Calculated properties

We ran r2SCAN on r2SCAN+rVV10 geometries on a surface W atom (bonded to 10 W, and to N of the adsorbate; 0.1 Å above the adsorbate-free surface's top heavy atom) beside intact adsorbed pyrrole on clean W(110) (at a coverage of 0.88/nm²) and found that its ground-state partial charge on W from Bader analysis is 0.32 e and its Bader charge of W with the core hole (hole charge included) is -0.26 e. We ran HSE06 on r2SCAN geometries on Si3Ge (P-4m2) with As on 12.5% of the Ge sites (1.5×10²¹ cm⁻³) (ordered alloy, periodic array of neutral dopants, at the undoped r2SCAN lattice, no spin-orbit coupling) (remark: this method missed its lab check) and found that its calculated shift in band-gap energy when the undoped host is given as many electrons, balanced by a uniform positive background charge is -0.058 eV. We ran PBEsol + Kubo-Greenwood on disorder due to antisite defects in AuAl2 (purple plague) (space group Fm-3m, no. 225) (degree of long-range order η = 0.74, 1 for perfect order, 0 for a random alloy, no lattice vibrations, isotropic average) (remark: not checked against measurements; spin-orbit coupling, which is left out, would probably raise it) and found that its ρ0 is 27.1 micro-ohm cm. We ran r2SCAN-D4//ωB97X-D3(BJ) on the gas-phase ion-pair formation e⁻ + norbornadiene → C7H7⁺ (SMILES C1=CC2C=C[C]1C2) + H⁻ + e⁻ (parent molecule: bicyclo[2.2.1]hepta-2,5-diene) (remark: not checked against measurements) and found that its Eth (thermochemical, 0 K) is 11.14 eV. We ran DFT (r2SCAN) on an O atom (bonded to 1 In and 2 Zn; 3.24 Å from the defect) at an O vacancy holding one H (charge -1; as H on metal; the missing O was bonded to 3 In; nearest metals In at 2.1 Å, In at 2.1 Å, In at 2.3 Å, In at 3.5 Å and Zn at 3.5 Å) in a-InZnO (In:Zn = 1:5) (remark: not checked against measurements; a learned potential made the glass; it may ionize in a larger cell; metals trap two of the electrons, and in HSE06 such forms are almost never as stable as charge +1; without the cell's charged background, about 0.2 eV higher per unit of positive charge; with the core hole its sign may differ) and found that its O 1s binding energy shift in the initial-state approximation, relative to the O mean in the pristine film is -0.58 eV and its initial-state chemical shift of the O 1s XPS binding energy from the same atom's defect-free value is -0.08 eV. We ran ωB97M-V/C-PCM//B3LYP-D4 on the aqueous cleavage of the Si-O bond of Si(OH)3-OB(OH)2 (a cluster model of borosilicate glass) by HF with H3O⁺ (3 further explicit waters, etchant at 1 mol/L, its parts already together, associative path) (remark: this method missed its lab check) and found that its G(reactant complex) − G(separated reactants) at 25 °C is 26.3 kJ mol⁻¹, its ΔG‡(TS1) relative to separated reactants (Si–F formation + 2 H transfers, 25 °C) is 54.6 kJ mol⁻¹, its free energy of the adduct intermediate relative to the isolated reactants at 25 °C is 24.4 kJ mol⁻¹, its ΔG(TS2, Si–O cleavage + 2 H transfers) vs. separated reactants at 25 °C is 44.5 kJ mol⁻¹ and its Gibbs free energy change from the separated reactants to the product complex at 25 °C is 14.4 kJ mol⁻¹. When the elementary step SiHOH* + * → OH* + SiH* on tetragonal WSi2(112) with Si termination is calculated with harmonic transition-state theory on rev-vdW-DF2 (remark: this method missed its lab check on barriers), the log10 of the forward rate constant in s⁻¹ at 200 °C is 8.5, the log10 of the forward rate constant in s⁻¹ at 300 °C is 9.2 and the log10 of the forward rate constant in s⁻¹ at 400 °C is 9.7. We ran HISS on an O vacancy holding two H in amorphous In-Ga-Zn oxide (In:Ga:Zn = 4:2:3) (mean over sites) (remark: a learned potential made the glass; not checked against measurements) and found that its (2+/0) thermodynamic transition level below the conduction band edge is -0.43 eV and its energy separation EC − ET for the +2/0 transition, each charge state having made any downhill hop is -0.41 eV. We ran PBE0-D3(BJ)//ωB97X-D3(BJ) on gaseous Nb(NH2) (name: amidoniobium) (remark: not checked against measurements) and found that its vertical IE is 6.66 eV, its AIE is 6.63 eV, its vertical electron affinity (VEA) is 0.37 eV, its adiabatic electron affinity (AEA) is 0.39 eV and its first VDE of the corresponding monoanion is 0.40 eV. We ran PW6B95-D3(BJ)//ωB97X-D3(BJ) on the gas-phase silylation WCl5 + SiH4 → W(SiH3)Cl4 + HCl (remark: not checked against measurements; strong spin-orbit coupling is left out) and found that its 298 K reaction enthalpy is 71.4 kJ mol⁻¹. When the aqueous cleavage of the Hf-O bond of Hf(OH)3-OTi(OH)3 (a cluster model of doped or mixed HfO2) by F⁻ (3 further explicit waters, etchant at 1 mol/L, a path on which the metal first binds the new group) is calculated with r2SCAN-D4/SMD//B3LYP-D4 (remark: this method missed its lab check; the metal has fewer neighbors than in many solids, so may react far more easily than its film; the metal may hold too few waters; ωB97M-V's barriers on metals are below measured ones; forms with a further bridge, which can be much lower, were left out), the free energy of activation ΔG_act (25 °C, max. rise from reactants or any prior minimum) is 55.5 kJ mol⁻¹ and the log10 of the Eyring rate constant per bond (s⁻¹) at 25 °C and 1 M etchant is 3.1. When Li on Ga's site in zinc-blende GaAs (space group F-43m) (charge -2, atom: Ga with 4 As at 2.40 to 2.48 Å, 4.0 Å from the defect) is calculated with PBEsol ΔSCF on r2SCAN geometries (remark: such values missed their lab check, which had only other elements; one k-point can split like atoms by about 0.3 eV), the Ga 2p core-level binding energy shift from the defect-free crystal is -0.52 eV. We ran r2SCAN-D4//ωB97X-D3(BJ) on the gas-phase dissociative electron attachment e⁻ + NiCp → Ni + Cp⁻ (remark: not checked against measurements; an electronic state is unsure) and found that its Eth (thermochemical, 0 K) is 1.07 eV. We ran PBEsol on rescaled r2SCAN geometries on cleavage fracture on a (0001) plane decorated with S_Ru substitutional defects in Ru (ruthenium) (space group P63/mmc, no. 194) (3.95 S atoms/nm² (1 per 4 primitive surface cells), charge-neutral supercell, cleaved between atomic layers 2.13 Å apart) (remark: the same calculation in r2SCAN missed its lab check) and found that its change in relaxed work of separation per S atom (bulk-to-surface segregation energy, negative if embrittling) is -2.31 eV and its relaxed (W_sep − W_sep,pure)/W_sep,pure is -24.1 %. We ran hybrid DFT (HSE06) on the point defect Cr_Ga in beta-gallium(III) oxide (most stable geometry for each charge state) (remark: the supercell may bias an open shell's anisotropy; not checked against measurements) and found that its lowest principal value of the elastic dipole tensor for q = +2, EF = E_VBM (positive = expansive) is 0.3 eV, its intermediate principal value of the force dipole tensor (elastic dipole, positive for dilation of the crystal) in the +2 charge state, EF at the valence band top is 1.5 eV and its elastic dipole tensor, max. principal value (q = +2, EF at VBM, > 0 for expansion) is 2.8 eV. When thermal ALD of NiSi2 on Si-terminated NiSi2(111) using Ni(iPr-dad)2 followed by SiH3Cl (doses: 10 Pa for 2 s then 100 Pa for 10 s, with 5 s purges, iPr-dad: 1,4-diisopropyl-1,4-diazabutadiene) is calculated with a mean-field microkinetic model on RPBE//rev-vdW-DF2 (worse than guessing on published processes) (remark: this model missed its lab check; growth from the precursor alone may be false; the model has no sink for the precursor's carbon, so any that stays limits growth; some by-products' volatility is assumed; no growth of NiSi2; that may be false, as this functional puts deposition too far uphill; not yet steady), the net areal density of Ni atoms added per cycle at 400 °C is 0.00 atoms/nm² and the net areal density of Si atoms added per cycle at 400 °C is 0.0053 atoms/nm². We ran DFT (r2SCAN) on Ge on Ti's site in tetragonal PbTiO3 (space group P4mm) (remark: this charge state isn't settled) and found that its distance between Ge and its nearest neighbor O in the +2 charge state is 1.80 Å, its Δr(Ge) from the lattice site, q = +2 is 0.10 Å, its distance between Ge and its nearest neighbor O in the -2 charge state is 1.94 Å and its Δr(Ge) from the lattice site, q = -2 is 0.17 Å. We ran ωB97X-D3(BJ) on gaseous CuF(OH) (name: fluoro(hydroxo)copper) and found that its r(Cu-F) is 1.735 Å, its r(Cu-O) is 1.733 Å and its F–Cu–O valence angle is 178 degrees. When an isolated pair of neutral Co and Sr atoms (lowest electronic state found, spin-unrestricted) is calculated with scalar-relativistic r2SCAN, the number of spin-up minus spin-down electrons with the atoms 0.25 Å apart is 1, the number of spin-up minus spin-down electrons with the atoms 0.3 Å apart is 1, the number of spin-up minus spin-down electrons with the atoms 0.35 Å apart is 1, the number of spin-up minus spin-down electrons with the atoms 0.4 Å apart is 3, the number of spin-up minus spin-down electrons with the atoms 0.45 Å apart is 3 and the number of spin-up minus spin-down electrons with the atoms 0.5 Å apart is 1. When vacancy-compensated Ni-doped Pca2₁ HfO2, Ni on 6.25% of cation sites and vacancies on 3.12% of O sites (unstressed, a single quasi-random Hf30Ni2O62 supercell, uniform P reversal in which polar and spacer layers trade places) is calculated with DFT (r2SCAN) (remark: the same calculation in r2SCAN+rVV10 missed its lab check; another path to the same state is lower; real films switch at far lower fields), the intrinsic switching field from the maximum slope of the energy path, forward is 15.9 MV/cm and the backward intrinsic coercive field (maximum-slope estimate from the switching path) is 13.2 MV/cm. We ran optB88-vdW//rev-vdW-DF2 on the reaction MoO2Cl2* + SiH3* → MoO2Cl* + SiH3Cl* on Mo/Si-terminated tetragonal MoSi2(110) (remark: this method puts whole depositions too far uphill) and found that its reaction energy for separately adsorbed reactants and products is 0.23 eV. When the decomposition of adsorbed Al(N(CH3)2)2(Me-amd) to adsorbed Al(N(CH3)2)2 and adsorbed Me-amd on the Al/Ir-terminated (110) surface of IrAl (Me-amd: N,N'-dimethylacetamidinate) is calculated with r2SCAN+rVV10//rev-vdW-DF2 (remark: this method puts whole depositions too far uphill), the reaction energy for separately adsorbed reactants and products is -0.45 eV. We ran ωB97M-V//r2SCAN+rVV10 on the reaction aniline → aniline* (which only swaps a proton with the surface) on a-TiO2 slab with 4.1 surface OH per nm² (cell footprint 1.46 nm²) (remark: not checked against measurements; one patch of a glass that a learned potential made; other bonds change too; the step only swaps a proton, and leaves the molecule whole) and found that its energy change of reaction from isolated reactants to adsorbed products is -1.24 eV. We ran r2SCAN+rVV10 on the reaction N-H* + HfCl4 → N-HfCl3* + HCl at a full inhibitor layer of butyltrihydroxysilane (bound by Si(nBu)(OH)3 + NH2* → SiC4H11O3* + NH3; 3.4 per nm²), less one molecule per cell, on amorphous Si3N4 with 4.3 NH2 and 4.3 NH per nm² (1.16 nm² cell) (remark: an unconfirmed saddle; one patch of a glass that a learned potential made; the reference layer relaxed to a lower form; the slab has a lower form) and found that its TS bond length of the reacting Hf–N pair is 2.25 Å, its shorter reacting N-H distance at the transition state is 2.10 Å, its TS N···H distance, longer reacting contact is 3.98 Å, its TS bond length of the reacting Hf–Cl pair is 4.60 Å and its TS bond length of the reacting H–Cl pair is 1.31 Å. We ran r2SCAN + T-matrix and Boltzmann transport on the point defect Fe_Hf in monoclinic hafnia (isotropic average, defect density 1e20 cm-3, -1 charge state, 5 unpaired spins, electron-phonon scattering not included) (remark: this method missed its lab check on dopants that give free carriers; the defect's scattering is probably a little low; leaves out scattering by the defect's spin or reorientation; the host's anharmonic force constants fit less well than usual) and found that its lattice thermal conductivity κL at 300 K including only the force-constant perturbation of the defect is 10.6 W/(m K). We ran optB88-vdW//rev-vdW-DF2 on C2H6/CoSi2(111) (Si-terminated) (remark: the same calculation in rev-vdW-DF2 missed its lab check) and found that its chemisorption or physisorption energy (negative if bound) is -0.26 eV and its formation energy w.r.t. CH4(g) + H2(g) is 0.46 eV. We ran B3LYP-D4/C-PCM on the aqueous-phase H2O2 oxidation of the Si-Si bond in a Si(GeH3)(SiH3)(OH)-SiH3 cluster representing SiGe (reactants plus 3 explicit H2O, etchant conc. 1 M, multistep oxidative route) (remark: this method missed its lab check) and found that its G(top) − G(bottom) at 25 °C for the two points that set the ωB97M-V barrier is 100.2 kJ mol⁻¹. We ran scalar-relativistic r2SCAN on a neutral F atom interacting with a neutral Ga atom in vacuum (lowest-energy electronic state found) and found that its energy of the highest occupied orbital at an internuclear distance of 0.45 Å is -3.43 eV, its energy of the highest occupied orbital at an internuclear distance of 0.5 Å is -3.20 eV, its energy of the highest occupied orbital at an internuclear distance of 0.6 Å is -2.82 eV, its energy of the highest occupied orbital at an internuclear distance of 0.7 Å is -3.04 eV, its energy of the highest occupied orbital at an internuclear distance of 0.8 Å is -2.68 eV and its energy of the highest occupied orbital at an internuclear distance of 0.9 Å is -3.40 eV. We ran DFT (r2SCAN) on vacancy-compensated Gd-doped Pca2₁ Hf0.5Zr0.5O2, Gd on 6.25% of cation sites and vacancies on 1.56% of O sites (biaxially strained (-2%) (001) film, single Hf15Zr15Gd2O63 SQS, coherent polarization reversal by exchange of the polar and nonpolar spacer layers) (remark: the same calculation in r2SCAN+rVV10 missed its lab check; real films switch at far lower fields) and found that its intrinsic switching field from the maximum slope of the energy path, forward is 11.3 MV/cm and its backward intrinsic coercive field (maximum-slope estimate from the switching path) is 7.1 MV/cm. We ran rev-vdW-DF2 on the reaction AlI2* → AlI* + I* on Al-terminated γ-TiAl(110) (remark: this method puts whole depositions too far uphill) and found that its reaction energy for separately adsorbed reactants and products is 0.17 eV. We ran HISS on an O dangling bond (backed by one Si) near the interface of SiO2 on Si0.75Ge0.25(001) strained to Si (z = 5.4 Å into amorphous SiO2, with z = 0 at interface 1) (remark: one site in one model; shallow levels aren't counted) and found that its charge state stable throughout the band gap of Si0.75Ge0.25 is -1 e. We ran PBEsol on r2SCAN geometries on interstitial La in amorphous Si3N4 (in charge state +1, EF = (E_VBM + E_CBM)/2, averaged over the most favourable site per cell) (remark: not checked against measurements; a learned potential made the glass; the guest binds to a flaw of the glass in some cells) and found that its dissolution energy relative to bulk La is -2.10 eV and its solution energy relative to an isolated La atom is -6.84 eV.